Calculated properties

Compound; Symmetry; Case; Method; Remark; Highest optical phonon frequency at Γ [cm^-1]
Fe5Ni3Pt2; R-3m; -; PET-OMat-S (machine-learned potential); without LO-TO splitting; 237
CrSe2; P63/mmc; -; rev-vdW-DF2; without LO-TO splitting; 394
SiH; P-3m1; -; r2SCAN+D3(BJ); without LO-TO splitting; 2201
Ta3NbC2N2; P3m1; -; PET-OMat-S (machine-learned potential); without LO-TO splitting; 644
calcite-type chromium borate; -; -; MACE-MPA-0 (machine-learned potential); without LO-TO splitting; 1148
Cd3Be3S5Se; Cm; -; PET-OMat-S (machine-learned potential); without LO-TO splitting; 568
CdHg5Te6; C2; -; DFT (LDA); without LO-TO splitting; 174
Li2Lu; Fd-3m; -; SevenNet-l3i5 (machine-learned potential); without LO-TO splitting; 511
Ni5CuSn6; P-3m1; -; DFT-PBEsol; without LO-TO splitting; 263
TiWC; P3m1; at 5 GPa; DFT-PBEsol; without LO-TO splitting; 704
InBiPBr; -; sheet, +4% biaxial strain in its plane; MACE-MPA-0 (machine-learned potential); without LO-TO splitting; 210
Mg4SiGe3; Amm2; -; PET-OMat-S (machine-learned potential); without LO-TO splitting; 283
CdZn3Se4; P-43m; lattice parameters set to CdZn3S4 values; DFT-PBEsol; without LO-TO splitting; 278
AlGaP2; P-4m2; uniaxial strain ∥ [110]: -2.25%; rSCAN; without LO-TO splitting; 443
K2TaNbO6; P4/mmm; (110) biaxial strain, ε = +0.5%; PET-MAD-S 1.6 (machine-learned potential); without LO-TO splitting; 717
Sc2Os2O7; Fd-3m; -; SevenNet-0 (machine-learned potential); without LO-TO splitting; 680